Simulation summary

crystal & system & method & remark & lower limit of log10 of the uptake rate on TiSi2(001) over that on SiO2 (150 °C) & lower limit of log10 of the uptake rate on TiSi2(001) over that on SiO2 (250 °C) & lower limit of log10 of the uptake rate on TiSi2(001) over that on SiO2 (350 °C) & upper limit of log10 of the uptake rate on TiSi2(001) over that on SiO2 (150 °C) & upper limit of log10 of the uptake rate on TiSi2(001) over that on SiO2 (250 °C) & upper limit of log10 of the uptake rate on TiSi2(001) over that on SiO2 (350 °C) \\
\hline
bare (001)-oriented C54 TiSi$_{2}$ compared to amorphous SiO$_{2}$ having 4.1 OH sites per square nanometer & initial uptake of bis(ethylbenzene)molybdenum with no inhibitor, precursor at 10 Pa & transition-state theory on optB88-vdW//r²SCAN+rVV10 (no better than guessing on published processes) & r2SCAN+rVV10 missed its lab check on sticking probabilities; first steps on ideal surfaces, not a film's selectivity; one patch of a glass that a learned potential made; the limits are for a further step that takes 1 s or no time; the slab has a lower form; this approach missed its lab check on selectivity; uptake on SiO2 is rough; uptake on TiSi2(001) may be too high & 0.0 & 2.0 & 2.6 & 3.2 & 6.3 & 8.4 \\